With B3LYP-D4/C-PCM, we obtain for the earliest intermediate in the Br2 oxidation, in water, of the Ga-Sb linkage of the GaSb cluster model Ga(OH)2(H2O)-SbH2 (3 further explicit waters, etchant at 1 mol/L, multistep oxidation; at this point: with the bond whole and no new group other than water on the metal after the oxidant has split) an interatomic distance r(Ga-Sb) for the bond to the departing group of 2.766 Å.